Relaxed structures from a DFT study of the gas-phase protolysis Sn(N(CH3)2)4 + HI → Sn(N(CH3)2)3I + HN(CH3)2

They can include metastable forms and fragments. Learned potentials proposed many of the starting structures.

A free molecule (6 C, 18 H, 1 I, 3 N and 1 Sn atoms, singlet), relaxed in ωB97X-D3(BJ):
29
pbc="F F F"
Sn 0.033 0.072 0.365
C 2.853 -0.798 0.374
H 3.671 -1.17 -0.269
H 2.412 -1.668 0.885
H 3.302 -0.146 1.15
N 1.856 -0.118 -0.436
C 2.393 1.024 -1.157
H 2.857 1.78 -0.491
H 1.598 1.515 -1.738
H 3.171 0.689 -1.867
C -0.628 2.918 -0.045
H 0.454 3.025 0.136
H -0.913 3.665 -0.808
H -1.151 3.177 0.897
N -0.938 1.58 -0.521
C -2.351 1.392 -0.803
H -2.667 2.074 -1.614
H -3.001 1.597 0.073
H -2.538 0.361 -1.14
C -0.233 -2.834 -0.163
H 0.173 -3.314 0.751
H 0.606 -2.608 -0.839
H -0.879 -3.578 -0.666
N -0.993 -1.627 0.116
C -2.102 -1.852 1.027
H -2.803 -2.589 0.594
H -2.663 -0.919 1.194
H -1.782 -2.231 2.019
I 0.262 0.584 2.976

The products' complex (8 C, 25 H, 1 I, 4 N and 1 Sn atoms, singlet), relaxed in ωB97X-D3(BJ):
39
pbc="F F F"
Sn 0.477 -0.064 -0.139
C -2.18 -1.316 -0.48
H -3.185 -1.19 -0.926
H -1.935 -2.398 -0.515
H -2.255 -1.025 0.58
N -1.218 -0.477 -1.171
C -1.133 -0.768 -2.59
H -2.072 -0.478 -3.102
H -0.963 -1.841 -2.812
H -0.311 -0.204 -3.058
C -0.033 -0.422 2.797
H -0.669 0.047 3.573
H 0.853 -0.847 3.309
H -0.589 -1.265 2.364
N 0.316 0.547 1.776
C 1.162 1.607 2.279
H 0.626 2.232 3.022
H 1.504 2.267 1.468
H 2.076 1.221 2.777
C -1.547 2.522 0.265
H -2.312 1.786 -0.02
H -1.307 2.377 1.325
H -1.95 3.538 0.102
N -0.353 2.273 -0.552
C -0.621 2.566 -1.965
H 0.274 2.356 -2.566
H -1.441 1.92 -2.303
H -0.915 3.62 -2.113
C 2.44 -1.987 0.965
H 2.575 -2.97 1.457
H 3.323 -1.818 0.314
H 2.458 -1.217 1.751
N 1.185 -1.947 0.239
C 1.181 -2.894 -0.858
H 0.204 -2.897 -1.363
H 1.359 -3.92 -0.483
H 1.962 -2.686 -1.622
I 2.613 0.877 -1.483
H 0.403 2.874 -0.24
